orthorhombic KNa2H2F (Amm2) by r2SCAN+D4 → ΔHf -1.14 eV/atom
triclinic NiTeSe4 (P-1) by DFT (PBEsol) (remark: doubtful: it includes the strain energy of another functional's geometry) → ΔHf -0.04 eV/atom
rhombohedral Li2MgHgF6 (R3) by r2SCAN+SOC → ΔHf -2.86 eV/atom
NaScCdF6 (P3) by BLYP → ΔHf -3.28 eV/atom
cubic K2LiSb (F-43m) by MACE-MPA-0+D3(BJ) (machine-learned potential) → ΔHf -0.44 eV/atom
tetragonal LaY2Ga (P4/mmm) by HSE06 hybrid DFT (remark: doubtful: it includes the strain energy of another functional's geometry) → ΔHf -0.34 eV/atom
rhombohedral In3GaAs3Sb (R3m) by HSE06 hybrid DFT → ΔHf -0.33 eV/atom
W2Ni (I4/mcm) by RPA@r2SCAN → ΔHf 0.14 eV/atom